Simulation summary

Task: estimate the r²SCAN result for Sc₃InO in Pm3̄m.
Answer: density 5.06 g/cm³, energy above competing phases -25 meV/atom, cohesive energy 5.08 eV/atom and states at Fermi level 0.65 per eV per atom

Q: What does r²SCAN give for WC-type HfS in P-6m2?
A: The density is 10.22 g/cm³, the energy above competing phases is -152 meV/atom and the states at Fermi level is 0.055 per eV per atom.

Q: What does r2SCAN+U give for Ag2CuMnO4 in P2/m?
A: The density is 6.90 g/cm³ and the energy above competing phases is -37 meV/atom.

Task: estimate the r²SCAN result for Pb₅Zr₂Ti₃O₁₅ in Pmm2.
Answer: density 7.76 g/cm³, energy above competing phases 27 meV/atom and cohesive energy 5.88 eV/atom

Q: What does r²SCAN give for Pd2Si in P-62m?
A: The density is 9.45 g/cm³, the energy above competing phases is -102 meV/atom, the cohesive energy is 4.97 eV/atom and the states at Fermi level is 0.19 per eV per atom.
When it is measured, the density is 9.59 g/cm³.

Task: estimate the r²SCAN result for Ca₂Pd₂Ga in C2/c.
Answer: density 5.66 g/cm³, energy above competing phases -37 meV/atom, cohesive energy 3.84 eV/atom and states at Fermi level 0.23 per eV per atom

Task: estimate the r²SCAN result for TiSn₄O₁₀ in P1̄.
Answer: density 6.43 g/cm³, energy above competing phases 21 meV/atom and cohesive energy 5.21 eV/atom

Q: What does r2SCAN+rVV10 give for V in Im-3m?
A: The density is 6.42 g/cm³, the energy above competing phases is -1 meV/atom, the cohesive energy is 4.91 eV/atom and the states at Fermi level is 1.65 per eV per atom.
Measurements on it find a density of 5.96 g/cm³ (bcc, 298 K) and a cohesive energy of 120 kcal/mol, or 5.2 eV per atom (298 K).